Simulation summary

SevenNet-l3i5 (machine-learned potential) predicts that orthorhombic Au2SnBi [Pmmn] (remark: doubtful: it relaxed to a cell whose proportions differ from the given one's by over 8%) has an enthalpy of formation of -0.13 eV atom⁻¹.

LDA+U gives a (100)-oriented tetragonal TbCo2B2 surface [I4/mmm] (d_slab = 3.5 Å) (remark: not the ground state) a magnetic moment per atom of 1.40 μB per atom.